Formula, System, Functional, Closest Cl-Ni separation at the solute atom [Å], Closest Cl-Al separation at the solute atom [Å], QTAIM charge of the Cl solute [e], Voronoi cell volume of the Cl solute [Å³]
Cl substituting for Al at the Σ3 (111)[1-10] symmetric tilt grain boundary in CsCl-type NiAl, "most stable site, one solute atom per 0.57 nm²", DFT-r2SCAN, 2.33, 2.81, -0.69, 14.0